Calculated properties

Within RPBE//rev-vdW-DF2, the reaction CH3NH* → CH2NH* + H* on Ru(10-11) (remark: not checked against measurements) is found to have a ΔE of reaction with adsorbates at infinite separation of -0.23 eV.

Within optB88-vdW//rev-vdW-DF2, NH_ads → H_ads + N_ads on NiAl(110), Al/Ni-terminated (remark: not checked against measurements) is found to have a ΔE of reaction with adsorbates at infinite separation of 0.49 eV.